| crystal | case | theory | remark | E$_{seg}$ vs. substitutional solute in bulk Mo (E$_{seg}$ < 0: segregation favored) [eV] |
|---|---|---|---|---|
| Al at the Σ3 (111)[1-10] symmetric tilt grain boundary in bcc Mo | substituting for Mo 1.9 Å from the boundary plane, one solute atom per 0.69 nm² | r²SCAN | this method missed its lab check | 0.04 |